revPBE predicts that NbRu<sub>2</sub>Al (P4/mmm) (remark: doubtful: it includes the strain energy of another functional's geometry) has a formation energy of -0.57 eV per atom.
PET-MAD-S 1.6+D3(BJ) (machine-learned potential) gives ordered Hg<sub>0.5</sub>Zn<sub>0.5</sub>S (P3m1) a formation energy of -0.62 eV per atom.
PBE gives Mo6IrPt (Pm-3) (1 + 1 superlattice) a formation energy of -0.10 eV per atom.
r2SCAN+rVV10 predicts that Co<sub>3</sub>Ge<sub>2</sub> (P-6m2) (remark: doubtful: it includes the strain energy of another functional's geometry) has a formation energy of -0.03 eV per atom.
As measured, Ni3Se2 (R32) has a formation enthalpy of -179.5 kJ/mol (298.15 K, direct reaction calorimetry). LDA gives rhombohedral nickel subselenide a formation energy of -0.32 eV per atom.
r2SCAN+D3(BJ) predicts that TaNbMo2S8 (Pm) (2 + 2 superlattice) has a formation energy of -1.16 eV per atom.
Experiment gives Na2SiO3 (Cmc21) a formation enthalpy of -1554.9 kJ/mol (298 K). PBE+D3 predicts that Na2SiO3 (Cmc21) has a formation energy of -2.47 eV per atom.
PET-OMAD-S (machine-learned potential) predicts that ordered AlAs<sub>0.5</sub>Sb<sub>0.5</sub> (R3m) has a formation energy of -0.24 eV per atom.